## α-quartz SiO2(10-10) with 7.6 vicinal silanols per nm², band of the O-H stretch of hydrogen-bonded OH bonded to Hf and Si (the higher in wavenumber of 2 such; one mode per cell) at the reacting site after the step O-H* + HfCl4 → O-HfCl3* + HCl, 1.3 nm² cell
rev-vdW-DF2 results
remark: not checked against measurements; the product may have lower forms
infrared intensity (per cell, field normal to the surface): 100 km/mol